Simulation summary

[r²SCAN] La-Co-Au compound La8CoAu2 [C2/m]: electric field gradient (EFG) V_zz at cobalt nuclei = -6.03 ×10²¹ V/m², Co quadrupolar asymmetry parameter η_Q = 0.57, magnitude of e²qQ/h at the Co site = 61.2 MHz, highest Co NQR frequency = 12.7 MHz
[r2SCAN+rVV10] Ba2Cu2S3 (barium copper sulfide) [C2/m]: electric field gradient (EFG) V_zz at barium nuclei = -9.23 ×10²¹ V/m², Ba quadrupolar asymmetry parameter η_Q = 0.12, magnitude of e²qQ/h at the Ba site = 52.7 MHz, highest Ba NQR frequency = 26.4 MHz, electric field gradient (EFG) V_zz at copper nuclei = 10.7 ×10²¹ V/m², Cu quadrupolar asymmetry parameter η_Q = 0.14
[r²SCAN] Zr2FeCu [P4/mmm]: electric field gradient (EFG) V_zz at copper nuclei = -0.49 ×10²¹ V/m², Cu quadrupolar asymmetry parameter η_Q = 0.00, magnitude of e²qQ/h at the Cu site = 2.61 MHz, highest Cu NQR frequency = 1.31 MHz
[r2SCAN+rVV10] K2PbCeBr8 (potassium lead cerium bromide) [P2/m]: electric field gradient (EFG) V_zz at potassium nuclei = 1.14 ×10²¹ V/m², K quadrupolar asymmetry parameter η_Q = 0.87, magnitude of e²qQ/h at the K site = 1.66 MHz, highest K NQR frequency = 0.928 MHz, electric field gradient (EFG) V_zz at lead nuclei = -34.4 ×10²¹ V/m², Pb quadrupolar asymmetry parameter η_Q = 0.25
[r²SCAN] AgGa3As2Se2 [P-4m2]: electric field gradient (EFG) V_zz at silver nuclei = -6.24 ×10²¹ V/m², Ag quadrupolar asymmetry parameter η_Q = 0.00, electric field gradient (EFG) V_zz at arsenic nuclei = 0.21 ×10²¹ V/m², As quadrupolar asymmetry parameter η_Q = 0.43, magnitude of e²qQ/h at the As site = 1.62 MHz, highest As NQR frequency = 0.833 MHz
[r2SCAN+rVV10] Br2Cs2I4Tc [C2/m]: electric field gradient (EFG) V_zz at bromine nuclei = 31.5 ×10²¹ V/m², Br quadrupolar asymmetry parameter η_Q = 0.09, magnitude of e²qQ/h at the Br site = 235 MHz, highest Br NQR frequency = 118 MHz
[r²SCAN] Ca2FeNi3P4 [P-4m2]: electric field gradient (EFG) V_zz at calcium nuclei = 0.44 ×10²¹ V/m², Ca quadrupolar asymmetry parameter η_Q = 0.12, magnitude of e²qQ/h at the Ca site = 0.433 MHz, highest Ca NQR frequency = 0.093 MHz, electric field gradient (EFG) V_zz at iron nuclei = -0.10 ×10²¹ V/m², Fe quadrupolar asymmetry parameter η_Q = 0.00
[r²SCAN] Ac3AlVS7 [P63]: electric field gradient (EFG) V_zz at aluminum nuclei = -0.53 ×10²¹ V/m², Al quadrupolar asymmetry parameter η_Q = 0.00, magnitude of e²qQ/h at the Al site = 1.87 MHz, highest Al NQR frequency = 0.561 MHz, electric field gradient (EFG) V_zz at actinium nuclei = 27.3 ×10²¹ V/m², Ac quadrupolar asymmetry parameter η_Q = 0.67
[r²SCAN] Sr-Cu-Ga compound Sr3Cu2Ga2 [Pbcm]: electric field gradient (EFG) V_zz at copper nuclei = 6.93 ×10²¹ V/m², Cu quadrupolar asymmetry parameter η_Q = 0.14, magnitude of e²qQ/h at the Cu site = 36.9 MHz, highest Cu NQR frequency = 18.5 MHz
[r2SCAN+U] CuPtO2 (copper platinum oxide) [Pmmm]: electric field gradient (EFG) V_zz at copper nuclei = 4.43 ×10²¹ V/m², Cu quadrupolar asymmetry parameter η_Q = 0.23, magnitude of e²qQ/h at the Cu site = 23.5 MHz, highest Cu NQR frequency = 11.9 MHz, electric field gradient (EFG) V_zz at oxygen nuclei = -5.34 ×10²¹ V/m², O quadrupolar asymmetry parameter η_Q = 0.50
[r²SCAN] Rb2TlZn2F7 (rubidium thallium zinc fluoride) [I4/mmm]: electric field gradient (EFG) V_zz at zinc nuclei = -1.65 ×10²¹ V/m², Zn quadrupolar asymmetry parameter η_Q = 0.00, magnitude of e²qQ/h at the Zn site = 4.87 MHz, highest Zn NQR frequency = 1.46 MHz
[r²SCAN] Nb12Pd3In [Pmmm]: electric field gradient (EFG) V_zz at indium nuclei = 0.74 ×10²¹ V/m², In quadrupolar asymmetry parameter η_Q = 0.78, magnitude of e²qQ/h at the In site = 13.8 MHz, highest In NQR frequency = 2.18 MHz